DFT results

Within r²SCAN, an O atom (bonded to 1 In, 1 Ga and 2 Zn; 3.55 Å from the defect) at interstitial H (charge -1; as H on metal; nearest metals Ga at 1.6 Å, Ga at 2.6 Å, In at 2.7 Å, Zn at 2.9 Å and Ga at 3.0 Å) in InGaZnO4 in the amorphous phase (remark: such values missed their lab check; a learned potential made the glass; usually not the lowest form at this charge) is found to have an oxygen-17 quadrupolar coupling C_Q of 3.69 MHz and an EFG asymmetry parameter η of 0.45.